formula	space group	system	method	theoretical band gap [eV]
Cu7Ag2	C2/m	(100) facet, 10.4 Å thick	r2SCAN	0.00
GaAuCa	C2/m	-	HSE06	0.00
Ga3NbTi4	I4/mcm	-	PBEsol+DMFT	0.00
RhInBr6	C2	-	r²SCAN+D3(BJ)	1.79
YRhZn	-	(10-10) film, about 12 Å thick (on the ordered crystal's own axes)	HSE06	0.00
Sc2InLa5O12	P1	-	HSE06	4.94
FeHfScMg	P4mm	(110) facet, 8.6 Å thick	PBEsol	0.00
Al2InPSb2	P3m1	(11-20) facet, 8.5 Å thick	HISS	1.63